Relaxed structures from a DFT study of Ag at the coincidence interface of Mo(110) with TiN(001)

They can include metastable forms and reference structures, such as a clean host or a free molecule. Learned potentials proposed many of the starting structures, and made any amorphous part.

A periodic cell (AgMo69N40Ti40), relaxed in r2SCAN with the first 32 atoms held:
150
Lattice="8.1857 0 0 1.819 10.29 0 0 0 22.2019" pbc="T T T"
N 4.09 0.006 18.455
N 6.087 2.063 18.514
N 3.911 8.24 18.514
N 8.182 0.006 18.633
Ti 6.169 0.065 18.627
Ti 4.034 2.012 18.583
Ti 6.021 4.099 18.626
Ti 3.978 6.204 18.626
Ti 5.964 8.291 18.583
Ti 3.829 10.238 18.627
N 2.019 2.012 18.674
Ti 8.172 2.114 18.725
N 4.009 4.093 18.707
N 8.087 4.115 18.713
Ti 1.993 4.153 18.685
N 1.911 6.188 18.713
N 5.989 6.21 18.707
Ti 8.005 6.15 18.685
Ti 1.826 8.189 18.725
N 7.979 8.291 18.674
Mo 4.085 3.926 20.912
Mo 5.914 6.377 20.912
Mo 2.296 1.406 21.02
Mo 7.702 8.897 21.02
Mo 7.676 1.219 21.227
Mo 5.025 1.287 21.184
Mo 6.89 3.856 21.203
Mo 3.109 6.447 21.203
Mo 4.973 9.016 21.184
Mo 2.322 9.084 21.227
Mo 1.296 3.853 21.275
Mo 8.702 6.45 21.275
Mo 4.093 0.004 1.067
Mo 3.181 2.599 1.115
Mo 5.883 2.575 1.104
Mo 5.005 5.144 1.095
Mo 4.122 7.717 1.101
Mo 6.824 7.694 1.116
Mo 1.375 0.043 1.162
Mo 0.462 2.548 1.174
Mo 2.307 5.139 1.153
Mo 7.701 5.153 1.156
Mo 9.546 7.743 1.175
Mo 8.631 10.25 1.161
Mo 2.297 1.278 3.359
Mo 5.001 1.283 3.36
Mo 7.723 1.283 3.378
Mo 1.372 3.846 3.368
Mo 6.812 3.849 3.353
Mo 4.101 3.858 3.371
Mo 3.202 6.42 3.356
Mo 5.907 6.431 3.357
Mo 8.644 6.431 3.363
Mo 2.292 9.008 3.361
Mo 5.018 8.991 3.371
Mo 7.712 9.011 3.351
Mo 7.712 5.107 5.54
Mo 1.39 7.758 5.503
Mo 1.381 -0.001 5.596
Mo 0.472 2.55 5.583
Mo 3.205 2.567 5.603
Mo 5.912 2.562 5.587
Mo 2.273 5.146 5.595
Mo 5.01 5.138 5.604
Mo 4.107 7.705 5.58
Mo 6.831 7.693 5.636
Mo 5.921 10.28 5.581
Mo 8.631 10.278 5.604
Ag 8.664 6.444 7.71
Mo 2.295 1.239 7.804
Mo 7.744 1.244 7.805
Mo 1.381 3.753 7.814
Mo 4.109 3.878 7.84
Mo 6.929 3.891 7.788
Mo 3.154 6.373 7.792
Mo 4.965 8.944 7.848
Mo 2.247 8.97 7.803
Mo 7.682 9.024 7.839
Mo 5.049 1.362 7.856
Mo 5.861 6.404 7.867
Mo 6.382 0.153 9.958
Mo 3.736 2.049 10.027
Mo 8.357 2.438 9.992
Mo 3.572 10.13 9.961
Mo 5.754 4.076 10.086
Mo 2.206 4.485 10.088
Mo 4.256 6.285 10.072
Mo 1.613 7.83 10.059
Mo 6.235 8.288 10.054
Mo 7.826 5.97 10.166
Ti 4.079 0.02 12.065
Ti 8.173 0.015 12.101
Ti 1.988 2.083 12.123
Ti 6.081 2.067 12.115
Ti 7.991 8.249 12.149
Ti 3.898 8.253 12.137
N 2.019 0.009 12.169
N 6.142 0.023 12.171
N 4.021 2.061 12.202
N 8.14 2.082 12.185
Ti 3.984 4.138 12.197
N 6.028 4.107 12.249
Ti 8.09 4.124 12.172
Ti 1.911 6.191 12.197
Ti 5.985 6.189 12.217
N 1.846 8.236 12.204
N 5.959 8.266 12.221
N 1.95 4.145 12.268
N 3.955 6.207 12.262
N 8.022 6.169 12.258
N 4.083 0.014 14.248
Ti 2.03 0.01 14.283
Ti 6.137 0.021 14.284
N 8.177 0.014 14.282
N 1.99 2.069 14.312
Ti 4.034 2.058 14.3
N 6.087 2.067 14.277
Ti 8.136 2.073 14.291
Ti 6.034 4.114 14.34
N 8.085 4.127 14.348
Ti 8.033 6.178 14.336
Ti 1.85 8.246 14.305
N 3.901 8.248 14.29
N 7.995 8.245 14.319
Ti 5.952 8.26 14.307
Ti 1.952 4.129 14.359
N 3.992 4.126 14.354
N 1.901 6.188 14.354
Ti 3.952 6.196 14.35
N 5.995 6.187 14.359
N 2.037 0.011 16.448
Ti 4.086 0.01 16.439
N 6.137 0.009 16.446
Ti 8.18 0.01 16.486
Ti 1.984 2.06 16.508
N 4.04 2.065 16.451
Ti 6.099 2.058 16.457
N 8.137 2.063 16.48
N 1.946 4.123 16.527
Ti 3.99 4.119 16.531
N 6.046 4.125 16.495
Ti 8.096 4.114 16.515
Ti 1.895 6.194 16.515
N 3.947 6.184 16.499
Ti 6.005 6.189 16.531
N 8.046 6.186 16.522
N 1.855 8.247 16.485
N 5.952 8.244 16.454
Ti 3.893 8.252 16.458
Ti 8.009 8.251 16.51

A slab (AgMo69N40Ti40), relaxed in r2SCAN with the first 32 atoms held:
150
Lattice="8.1857 0 0 1.819 10.29 0 0 0 33.25" pbc="T T F"
N 4.089 0.005 12.863
N 6.086 2.062 12.922
N 3.911 8.238 12.922
N 8.182 0.005 13.041
Ti 6.168 0.064 13.035
Ti 4.034 2.011 12.991
Ti 6.02 4.098 13.034
Ti 3.977 6.202 13.034
Ti 5.963 8.289 12.991
Ti 3.829 10.236 13.035
N 2.019 2.01 13.082
Ti 8.172 2.113 13.133
N 4.009 4.092 13.115
N 8.086 4.113 13.121
Ti 1.993 4.152 13.093
Ti 8.005 6.148 13.093
N 1.911 6.187 13.121
N 5.988 6.208 13.115
Ti 1.825 8.187 13.133
N 7.979 8.29 13.082
Mo 4.084 3.924 15.32
Mo 5.913 6.376 15.32
Mo 2.296 1.404 15.428
Mo 7.701 8.896 15.428
Mo 7.676 1.217 15.636
Mo 5.024 1.285 15.592
Mo 6.889 3.854 15.612
Mo 3.108 6.446 15.612
Mo 4.973 9.015 15.592
Mo 2.321 9.083 15.636
Mo 1.295 3.851 15.683
Mo 8.702 6.449 15.683
N 2.042 0.005 6.499
N 6.136 0.005 6.499
N 4.043 2.067 6.505
N 8.138 2.067 6.509
N 1.952 4.123 6.532
N 6.045 4.124 6.524
N 3.952 6.176 6.524
N 8.045 6.177 6.532
N 1.859 8.233 6.509
N 5.954 8.233 6.505
Ti 4.089 0.005 6.669
Ti 8.182 0.005 6.69
Ti 1.997 2.068 6.703
Ti 6.091 2.069 6.686
Ti 3.998 4.125 6.713
Ti 8.091 4.125 6.714
Ti 1.906 6.175 6.714
Ti 5.999 6.175 6.713
Ti 3.906 8.23 6.685
Ti 8 8.232 6.703
Ti 2.038 0.004 8.713
N 4.089 0.005 8.677
Ti 6.14 0.005 8.713
N 8.182 0.005 8.716
N 1.997 2.065 8.735
Ti 4.042 2.066 8.722
N 6.092 2.065 8.701
Ti 8.14 2.064 8.722
Ti 1.952 4.121 8.746
Ti 6.044 4.125 8.739
N 8.092 4.122 8.747
N 1.906 6.178 8.747
Ti 3.953 6.175 8.739
Ti 8.045 6.179 8.746
Ti 1.857 8.236 8.722
N 3.905 8.235 8.701
Ti 5.955 8.234 8.722
N 8.001 8.235 8.735
N 3.998 4.122 8.752
N 5.999 6.178 8.752
Ti 4.089 0.005 10.83
Ti 6.102 2.06 10.843
Ti 3.895 8.24 10.843
N 2.038 0.005 10.871
N 6.14 0.005 10.872
Ti 8.182 0.005 10.861
Ti 1.989 2.057 10.878
N 4.042 2.064 10.872
N 8.141 2.062 10.905
N 1.95 4.12 10.932
Ti 3.994 4.117 10.909
N 6.047 4.125 10.903
Ti 8.098 4.114 10.885
Ti 1.9 6.187 10.885
N 3.951 6.176 10.903
Ti 6.003 6.183 10.908
N 8.047 6.18 10.932
N 1.856 8.238 10.905
N 5.956 8.236 10.872
Ti 8.008 8.243 10.879
Mo 4.092 0.004 17.676
Mo 3.178 2.601 17.728
Mo 5.879 2.581 17.709
Mo 5 5.152 17.711
Mo 4.119 7.721 17.714
Mo 6.822 7.701 17.728
Mo 1.37 0.043 17.775
Mo 0.461 2.552 17.792
Mo 2.305 5.145 17.767
Mo 7.694 5.158 17.766
Mo 9.538 7.749 17.791
Mo 8.633 10.256 17.776
Mo 2.299 1.279 19.974
Mo 5.002 1.294 19.979
Mo 7.711 1.293 19.976
Mo 1.357 3.86 19.978
Mo 4.104 3.859 19.969
Mo 6.816 3.869 19.972
Mo 3.185 6.432 19.976
Mo 5.901 6.442 19.978
Mo 8.643 6.443 19.973
Mo 2.291 9.011 19.987
Mo 5.006 9.006 19.975
Mo 7.707 9.015 19.982
Mo 1.362 0.012 22.208
Mo 4.089 0.007 22.248
Mo 6.827 0.001 22.204
Mo 0.468 2.573 22.186
Mo 3.182 2.584 22.206
Mo 5.888 2.558 22.211
Mo 7.72 5.145 22.192
Mo 2.277 5.158 22.187
Mo 5.003 5.15 22.193
Mo 4.124 7.745 22.212
Mo 6.829 7.713 22.215
Mo 9.54 7.717 22.202
Mo 7.702 1.314 24.426
Mo 4.109 3.837 24.441
Mo 1.345 3.86 24.401
Mo 6.835 3.865 24.375
Mo 3.164 6.419 24.366
Mo 2.319 8.985 24.421
Mo 7.734 9.041 24.408
Mo 2.274 1.264 24.46
Mo 4.989 1.315 24.467
Mo 5.845 6.433 24.476
Mo 8.639 6.459 24.454
Mo 5.041 8.976 24.46
Mo 3.003 2.615 26.537
Mo 8.631 2.638 26.527
Mo 7.684 5.144 26.514
Mo 1.514 7.693 26.461
Mo 8.802 10.22 26.517
Mo 1.153 0.069 26.554
Mo 2.347 5.11 26.56
Mo 5.414 4.058 26.741
Mo 4.549 6.292 26.741
Ag 6.84 7.948 26.78

A slab (AgMo69N40Ti40), relaxed in r2SCAN with the first 32 atoms held:
150
Lattice="8.1857 0 0 1.819 10.29 0 0 0 33.25" pbc="T T F"
N 4.089 0.005 12.863
N 6.086 2.062 12.922
N 3.911 8.238 12.922
N 8.182 0.005 13.041
Ti 6.168 0.064 13.035
Ti 4.034 2.011 12.991
Ti 6.02 4.098 13.034
Ti 3.977 6.202 13.034
Ti 5.963 8.289 12.991
Ti 3.829 10.236 13.035
N 2.019 2.01 13.082
Ti 8.172 2.113 13.133
N 4.009 4.092 13.115
N 8.086 4.113 13.121
Ti 1.993 4.152 13.093
Ti 8.005 6.148 13.093
N 1.911 6.187 13.121
N 5.988 6.208 13.115
Ti 1.825 8.187 13.133
N 7.979 8.29 13.082
Mo 4.084 3.924 15.32
Mo 5.913 6.376 15.32
Mo 2.296 1.404 15.428
Mo 7.701 8.896 15.428
Mo 7.676 1.217 15.636
Mo 5.024 1.285 15.592
Mo 6.889 3.854 15.612
Mo 3.108 6.446 15.612
Mo 4.973 9.015 15.592
Mo 2.321 9.083 15.636
Mo 1.295 3.851 15.683
Mo 8.702 6.449 15.683
N 2.042 0.005 6.499
N 6.136 0.005 6.499
N 4.043 2.067 6.505
N 8.138 2.067 6.509
N 1.952 4.123 6.532
N 6.045 4.124 6.524
N 3.952 6.176 6.524
N 8.045 6.177 6.532
N 1.859 8.233 6.509
N 5.954 8.233 6.506
Ti 4.089 0.005 6.67
Ti 8.182 0.005 6.69
Ti 1.997 2.068 6.703
Ti 6.091 2.07 6.686
Ti 3.998 4.124 6.713
Ti 8.091 4.125 6.714
Ti 1.906 6.175 6.714
Ti 5.999 6.176 6.713
Ti 3.906 8.231 6.686
Ti 8 8.232 6.703
Ti 2.038 0.005 8.714
N 4.089 0.005 8.677
Ti 6.14 0.005 8.714
N 8.182 0.005 8.716
N 1.997 2.065 8.735
Ti 4.042 2.066 8.722
N 6.092 2.065 8.701
Ti 8.14 2.064 8.722
Ti 1.952 4.121 8.747
Ti 6.044 4.125 8.74
N 8.092 4.122 8.747
N 1.906 6.178 8.747
Ti 3.953 6.175 8.739
Ti 8.045 6.179 8.746
Ti 1.857 8.236 8.722
N 3.905 8.235 8.701
Ti 5.956 8.234 8.723
N 8.001 8.235 8.735
N 3.998 4.122 8.752
N 6 6.178 8.752
Ti 4.089 0.005 10.83
Ti 6.102 2.06 10.843
Ti 3.895 8.24 10.843
N 2.038 0.005 10.872
N 6.14 0.005 10.872
Ti 8.182 0.005 10.861
Ti 1.989 2.057 10.879
N 4.042 2.064 10.872
N 8.141 2.062 10.904
N 1.95 4.12 10.932
Ti 3.994 4.117 10.909
N 6.046 4.125 10.904
Ti 8.098 4.114 10.886
Ti 1.9 6.187 10.885
N 3.951 6.176 10.903
Ti 6.003 6.183 10.909
N 8.047 6.18 10.932
N 1.856 8.238 10.904
N 5.956 8.236 10.872
Ti 8.008 8.243 10.88
Mo 4.087 0.004 17.678
Mo 3.176 2.599 17.725
Mo 5.876 2.58 17.713
Mo 4.998 5.152 17.715
Mo 4.115 7.722 17.711
Mo 6.818 7.702 17.726
Mo 1.365 0.044 17.78
Mo 0.458 2.553 17.789
Mo 2.303 5.144 17.771
Mo 7.691 5.157 17.765
Mo 9.536 7.75 17.789
Mo 8.629 10.257 17.779
Mo 2.29 1.287 19.971
Mo 4.995 1.296 19.977
Mo 7.704 1.288 19.992
Mo 1.355 3.86 19.967
Mo 4.098 3.857 19.977
Mo 6.817 3.866 19.974
Mo 3.174 6.436 19.976
Mo 5.889 6.438 19.967
Mo 8.631 6.447 19.977
Mo 2.285 9.01 19.983
Mo 5.002 9.004 19.983
Mo 7.701 9.017 19.981
Mo 1.35 0 22.209
Mo 4.089 0.016 22.243
Mo 0.462 2.582 22.19
Mo 3.178 2.594 22.2
Mo 5.879 2.554 22.222
Mo 7.712 5.137 22.178
Mo 2.276 5.161 22.183
Mo 4.999 5.152 22.189
Mo 4.097 7.743 22.219
Mo 6.812 7.718 22.217
Mo 9.527 7.724 22.203
Mo 8.635 10.288 22.215
Mo 2.295 1.285 24.412
Mo 7.717 1.32 24.413
Mo 1.332 3.86 24.431
Mo 6.814 3.882 24.384
Mo 3.167 6.414 24.375
Mo 5.898 6.445 24.446
Mo 8.655 6.424 24.425
Mo 7.677 9.019 24.426
Mo 5.025 1.297 24.473
Mo 4.102 3.866 24.464
Mo 2.261 8.999 24.459
Mo 4.947 8.985 24.501
Mo 1.521 0.057 26.366
Mo 2.985 2.546 26.534
Mo 8.588 2.612 26.487
Mo 1.374 7.588 26.459
Mo 6.961 7.729 26.491
Mo 2.314 5.074 26.589
Mo 7.624 5.153 26.55
Mo 4.584 6.226 26.749
Ag 6.747 0.091 26.756
Mo 5.387 3.968 26.785

A slab (AgMo69N40Ti40), relaxed in r2SCAN with the first 32 atoms held:
150
Lattice="8.1857 0 0 1.819 10.29 0 0 0 33.25" pbc="T T F"
N 4.089 0.005 12.863
N 6.086 2.062 12.922
N 3.911 8.238 12.922
N 8.182 0.005 13.041
Ti 6.168 0.064 13.035
Ti 4.034 2.011 12.991
Ti 6.02 4.098 13.034
Ti 3.977 6.202 13.034
Ti 5.963 8.289 12.991
Ti 3.829 10.236 13.035
N 2.019 2.01 13.082
Ti 8.172 2.113 13.133
N 4.009 4.092 13.115
N 8.086 4.113 13.121
Ti 1.993 4.152 13.093
Ti 8.005 6.148 13.093
N 1.911 6.187 13.121
N 5.988 6.208 13.115
Ti 1.825 8.187 13.133
N 7.979 8.29 13.082
Mo 4.084 3.924 15.32
Mo 5.913 6.376 15.32
Mo 2.296 1.404 15.428
Mo 7.701 8.896 15.428
Mo 7.676 1.217 15.636
Mo 5.024 1.285 15.592
Mo 6.889 3.854 15.612
Mo 3.108 6.446 15.612
Mo 4.973 9.015 15.592
Mo 2.321 9.083 15.636
Mo 1.295 3.851 15.683
Mo 8.702 6.449 15.683
N 2.042 0.005 6.498
N 6.136 0.005 6.498
N 4.043 2.067 6.505
N 8.138 2.067 6.509
N 1.952 4.123 6.532
N 6.045 4.124 6.524
N 3.952 6.176 6.524
N 8.045 6.177 6.532
N 1.859 8.233 6.509
N 5.954 8.233 6.505
Ti 4.089 0.005 6.669
Ti 8.182 0.005 6.69
Ti 1.997 2.068 6.703
Ti 6.091 2.07 6.685
Ti 3.998 4.125 6.712
Ti 8.091 4.125 6.714
Ti 1.906 6.175 6.714
Ti 5.999 6.176 6.712
Ti 3.906 8.231 6.685
Ti 8 8.232 6.703
Ti 2.038 0.005 8.713
N 4.089 0.005 8.676
Ti 6.14 0.005 8.713
N 8.182 0.005 8.716
N 1.997 2.065 8.735
Ti 4.042 2.066 8.722
N 6.092 2.065 8.701
Ti 8.14 2.064 8.722
Ti 1.952 4.121 8.746
Ti 6.044 4.125 8.739
N 8.092 4.122 8.747
N 1.906 6.178 8.747
Ti 3.953 6.175 8.739
Ti 8.045 6.179 8.746
Ti 1.857 8.236 8.722
N 3.906 8.235 8.701
Ti 5.955 8.234 8.722
N 8.001 8.235 8.735
N 3.998 4.122 8.751
N 6 6.178 8.751
Ti 4.089 0.005 10.83
Ti 6.102 2.06 10.843
Ti 3.895 8.24 10.843
N 2.038 0.005 10.872
N 6.14 0.005 10.872
Ti 8.182 0.005 10.861
Ti 1.989 2.057 10.879
N 4.042 2.064 10.872
N 8.141 2.062 10.904
N 1.951 4.12 10.932
Ti 3.994 4.117 10.908
N 6.047 4.125 10.903
Ti 8.098 4.114 10.885
Ti 1.9 6.187 10.885
N 3.951 6.176 10.903
Ti 6.003 6.183 10.907
N 8.047 6.18 10.932
N 1.856 8.238 10.904
N 5.956 8.236 10.872
Ti 8.008 8.243 10.879
Mo 4.09 0.007 17.672
Mo 3.177 2.604 17.731
Mo 5.882 2.584 17.711
Mo 5 5.152 17.712
Mo 4.12 7.72 17.714
Mo 6.823 7.698 17.726
Mo 1.368 0.048 17.779
Mo 0.46 2.554 17.785
Mo 2.303 5.144 17.772
Mo 7.698 5.157 17.774
Mo 9.541 7.748 17.789
Mo 8.633 10.256 17.784
Mo 2.291 1.288 19.968
Mo 4.994 1.297 19.979
Mo 7.71 1.297 19.984
Mo 1.36 3.864 19.986
Mo 4.109 3.86 19.977
Mo 6.818 3.865 19.975
Mo 3.187 6.434 19.966
Mo 5.901 6.438 19.979
Mo 8.636 6.447 19.98
Mo 2.293 9.003 19.985
Mo 5.01 9.004 19.973
Mo 7.709 9.019 19.964
Mo 1.367 0.019 22.195
Mo 4.105 0.015 22.229
Mo 6.828 0 22.192
Mo 3.179 2.585 22.196
Mo 5.905 2.567 22.233
Mo 8.637 2.58 22.214
Mo 4.995 5.144 22.213
Mo 7.709 5.137 22.203
Mo 2.281 5.16 22.186
Mo 4.112 7.737 22.21
Mo 6.825 7.726 22.217
Mo 9.544 7.724 22.197
Mo 2.296 1.287 24.439
Mo 5.01 1.294 24.396
Mo 7.721 1.299 24.447
Mo 4.087 3.846 24.419
Mo 1.353 3.869 24.387
Mo 3.208 6.447 24.44
Mo 5.931 6.434 24.444
Mo 8.652 6.429 24.423
Mo 2.281 9.017 24.388
Mo 6.805 3.869 24.485
Mo 5 9.035 24.466
Mo 7.699 9.024 24.463
Mo 3.029 2.718 26.524
Mo 2.25 5.156 26.525
Mo 7.895 5.168 26.503
Mo 6.825 7.647 26.497
Mo 4.006 7.76 26.492
Mo 1.297 0.016 26.552
Mo 0.568 2.562 26.554
Mo 9.526 7.784 26.565
Mo 8.858 10.169 26.573
Ag 5.095 5.018 26.836

A slab (AgMo70N40Ti40), relaxed in r2SCAN with the first 32 atoms held:
151
Lattice="8.1857 0 0 1.819 10.29 0 0 0 33.25" pbc="T T F"
N 4.089 0.005 12.863
N 6.086 2.062 12.922
N 3.911 8.238 12.922
N 8.182 0.005 13.041
Ti 6.168 0.064 13.035
Ti 4.034 2.011 12.991
Ti 6.02 4.098 13.034
Ti 3.977 6.202 13.034
Ti 5.963 8.289 12.991
Ti 3.829 10.236 13.035
N 2.019 2.01 13.082
Ti 8.172 2.113 13.133
N 4.009 4.092 13.115
N 8.086 4.113 13.121
Ti 1.993 4.152 13.093
Ti 8.005 6.148 13.093
N 1.911 6.187 13.121
N 5.988 6.208 13.115
Ti 1.825 8.187 13.133
N 7.979 8.29 13.082
Mo 4.084 3.924 15.32
Mo 5.913 6.376 15.32
Mo 2.296 1.404 15.428
Mo 7.701 8.896 15.428
Mo 7.676 1.217 15.636
Mo 5.024 1.285 15.592
Mo 6.889 3.854 15.612
Mo 3.108 6.446 15.612
Mo 4.973 9.015 15.592
Mo 2.321 9.083 15.636
Mo 1.295 3.851 15.683
Mo 8.702 6.449 15.683
Ag 4.901 9.231 4.046
N 6.134 0 6.502
N 4.037 2.069 6.508
N 8.134 2.068 6.514
N 1.952 4.128 6.538
N 6.045 4.12 6.531
N 3.959 6.174 6.527
N 8.049 6.176 6.536
N 1.861 8.238 6.514
N 2.021 0.028 6.591
Ti 3.918 8.242 6.581
N 5.977 8.212 6.601
Ti 5.897 10.283 6.569
Ti 8.176 0.005 6.691
Ti 1.995 2.069 6.702
Ti 6.085 2.063 6.676
Ti 3.998 4.125 6.713
Ti 8.091 4.126 6.711
Ti 1.913 6.181 6.704
Ti 6.001 6.174 6.71
Ti 8.005 8.232 6.704
N 4.088 0.004 8.661
Ti 6.126 0.003 8.709
N 8.18 0.005 8.717
N 1.995 2.064 8.735
Ti 4.041 2.051 8.716
N 6.089 2.062 8.695
Ti 8.138 2.063 8.722
Ti 1.955 4.123 8.744
N 3.998 4.122 8.749
Ti 6.041 4.121 8.737
N 8.092 4.122 8.743
N 1.908 6.181 8.74
Ti 3.954 6.19 8.732
Ti 8.046 6.181 8.746
Ti 1.872 8.238 8.717
N 3.907 8.236 8.684
Ti 5.945 8.244 8.721
N 8.002 8.235 8.736
Ti 3.867 10.286 8.711
N 6.001 6.179 8.75
Ti 4.089 0.004 10.836
Ti 6.102 2.06 10.841
N 2.037 0.005 10.878
N 6.139 0.005 10.872
Ti 8.18 0.004 10.86
Ti 1.989 2.056 10.88
N 4.041 2.064 10.871
N 8.141 2.062 10.905
N 1.951 4.121 10.93
Ti 3.995 4.117 10.9
N 6.047 4.124 10.902
Ti 8.098 4.114 10.881
Ti 1.9 6.187 10.881
N 3.951 6.176 10.903
Ti 6.003 6.183 10.909
N 8.047 6.18 10.932
N 1.857 8.237 10.906
Ti 3.894 8.242 10.852
N 5.957 8.236 10.879
Ti 8.01 8.244 10.878
Mo 4.089 0.005 17.676
Mo 3.177 2.599 17.727
Mo 5.879 2.579 17.711
Mo 4.999 5.15 17.71
Mo 4.118 7.72 17.712
Mo 6.821 7.7 17.727
Mo 1.367 0.044 17.778
Mo 0.46 2.551 17.789
Mo 2.304 5.143 17.767
Mo 7.693 5.157 17.767
Mo 9.538 7.749 17.789
Mo 8.63 10.255 17.779
Mo 2.294 1.28 19.977
Mo 4.994 1.294 19.978
Mo 7.707 1.289 19.986
Mo 1.357 3.856 19.975
Mo 4.102 3.859 19.971
Mo 6.817 3.865 19.973
Mo 3.18 6.435 19.972
Mo 5.896 6.44 19.971
Mo 8.64 6.443 19.975
Mo 2.291 9.01 19.986
Mo 5.003 9.005 19.978
Mo 7.703 9.019 19.976
Mo 1.355 0.01 22.209
Mo 4.09 0.005 22.25
Mo 6.823 -0.001 22.209
Mo 0.462 2.577 22.198
Mo 3.175 2.584 22.209
Mo 5.884 2.556 22.21
Mo 4.999 5.149 22.194
Mo 7.719 5.138 22.183
Mo 2.278 5.161 22.183
Mo 4.114 7.744 22.21
Mo 6.822 7.715 22.209
Mo 9.536 7.722 22.198
Mo 2.283 1.272 24.447
Mo 7.693 1.313 24.427
Mo 1.339 3.866 24.417
Mo 4.106 3.855 24.436
Mo 6.825 3.875 24.382
Mo 3.172 6.424 24.382
Mo 5.891 6.444 24.437
Mo 8.658 6.434 24.418
Mo 2.306 8.986 24.428
Mo 7.715 9.028 24.447
Mo 4.992 1.313 24.472
Mo 5.006 8.987 24.471
Mo 3.043 2.578 26.509
Mo 8.61 2.615 26.514
Mo 1.387 7.685 26.514
Mo 6.954 7.724 26.508
Mo 1.167 0.108 26.576
Mo 2.333 5.09 26.559
Mo 7.664 5.212 26.559
Mo 8.833 10.191 26.577
Mo 5.409 4.015 26.748
Mo 4.589 6.284 26.75

A slab (AgMo70N40Ti40), relaxed in r2SCAN with the first 32 atoms held:
151
Lattice="8.1857 0 0 1.819 10.29 0 0 0 33.25" pbc="T T F"
N 4.089 0.005 12.863
N 6.086 2.062 12.922
N 3.911 8.238 12.922
N 8.182 0.005 13.041
Ti 6.168 0.064 13.035
Ti 4.034 2.011 12.991
Ti 6.02 4.098 13.034
Ti 3.977 6.202 13.034
Ti 5.963 8.289 12.991
Ti 3.829 10.236 13.035
N 2.019 2.01 13.082
Ti 8.172 2.113 13.133
N 4.009 4.092 13.115
N 8.086 4.113 13.121
Ti 1.993 4.152 13.093
Ti 8.005 6.148 13.093
N 1.911 6.187 13.121
N 5.988 6.208 13.115
Ti 1.825 8.187 13.133
N 7.979 8.29 13.082
Mo 4.084 3.924 15.32
Mo 5.913 6.376 15.32
Mo 2.296 1.404 15.428
Mo 7.701 8.896 15.428
Mo 7.676 1.217 15.636
Mo 5.024 1.285 15.592
Mo 6.889 3.854 15.612
Mo 3.108 6.446 15.612
Mo 4.973 9.015 15.592
Mo 2.321 9.083 15.636
Mo 1.295 3.851 15.683
Mo 8.702 6.449 15.683
Ag 4.102 0.018 3.829
N 2.032 0.007 6.544
Ti 4.089 0.005 6.506
N 6.147 0.003 6.545
N 4.042 2.078 6.55
N 8.137 2.065 6.513
N 1.952 4.124 6.535
N 6.044 4.123 6.53
N 3.953 6.177 6.53
N 8.045 6.176 6.535
N 1.86 8.235 6.513
N 5.956 8.222 6.548
Ti 8.182 0.005 6.696
Ti 1.999 2.063 6.688
Ti 6.088 2.064 6.669
Ti 3.998 4.125 6.714
Ti 8.091 4.123 6.708
Ti 1.907 6.177 6.708
Ti 5.999 6.175 6.714
Ti 3.909 8.236 6.67
Ti 7.998 8.237 6.688
Ti 2.06 0.005 8.71
N 4.089 0.005 8.67
Ti 6.118 0.005 8.71
N 8.182 0.005 8.717
Ti 4.043 2.046 8.718
N 1.996 2.064 8.729
N 6.092 2.063 8.695
Ti 8.14 2.06 8.719
Ti 1.954 4.119 8.742
Ti 6.042 4.119 8.736
N 8.091 4.121 8.742
N 1.906 6.179 8.742
Ti 3.955 6.181 8.736
Ti 8.043 6.181 8.742
Ti 1.857 8.24 8.719
N 3.905 8.237 8.696
N 8.001 8.236 8.729
Ti 5.955 8.254 8.718
N 3.998 4.119 8.75
N 5.999 6.181 8.75
Ti 4.089 0.005 10.841
Ti 6.103 2.059 10.842
Ti 3.895 8.241 10.842
N 2.038 0.005 10.875
N 6.141 0.005 10.875
Ti 8.182 0.005 10.862
Ti 1.989 2.056 10.878
N 4.041 2.064 10.875
N 8.141 2.062 10.904
N 1.951 4.12 10.93
Ti 3.994 4.117 10.905
N 6.047 4.125 10.902
Ti 8.098 4.114 10.88
Ti 1.899 6.186 10.88
N 3.951 6.175 10.902
Ti 6.003 6.183 10.906
N 8.047 6.18 10.93
N 1.856 8.238 10.904
N 5.956 8.236 10.875
Ti 8.009 8.244 10.878
Mo 4.089 0.005 17.676
Mo 3.176 2.6 17.727
Mo 5.879 2.579 17.711
Mo 4.998 5.15 17.71
Mo 4.118 7.721 17.711
Mo 6.82 7.7 17.727
Mo 1.367 0.045 17.778
Mo 0.459 2.551 17.789
Mo 2.303 5.144 17.767
Mo 7.693 5.157 17.767
Mo 9.537 7.749 17.789
Mo 8.63 10.255 17.778
Mo 2.294 1.281 19.977
Mo 4.994 1.294 19.978
Mo 7.706 1.29 19.986
Mo 1.357 3.857 19.975
Mo 4.101 3.86 19.971
Mo 6.817 3.865 19.973
Mo 3.18 6.435 19.973
Mo 5.895 6.441 19.971
Mo 8.64 6.444 19.975
Mo 2.29 9.011 19.986
Mo 5.003 9.006 19.978
Mo 7.702 9.019 19.977
Mo 1.355 0.011 22.209
Mo 4.088 0.005 22.25
Mo 6.822 0 22.209
Mo 0.461 2.578 22.198
Mo 3.174 2.585 22.209
Mo 5.883 2.556 22.21
Mo 7.718 5.139 22.183
Mo 2.277 5.162 22.183
Mo 4.998 5.15 22.194
Mo 4.113 7.744 22.21
Mo 6.822 7.716 22.21
Mo 9.535 7.723 22.198
Mo 2.282 1.272 24.448
Mo 7.692 1.314 24.428
Mo 1.339 3.867 24.418
Mo 4.105 3.856 24.436
Mo 6.824 3.876 24.383
Mo 3.172 6.425 24.383
Mo 5.891 6.444 24.436
Mo 8.658 6.434 24.418
Mo 2.304 8.987 24.428
Mo 7.714 9.028 24.448
Mo 4.991 1.313 24.472
Mo 5.005 8.987 24.472
Mo 3.043 2.577 26.509
Mo 8.609 2.615 26.515
Mo 1.387 7.685 26.514
Mo 6.953 7.723 26.509
Mo 1.165 0.108 26.577
Mo 2.332 5.089 26.559
Mo 7.664 5.211 26.559
Mo 8.832 10.192 26.577
Mo 5.408 4.016 26.749
Mo 4.588 6.285 26.749
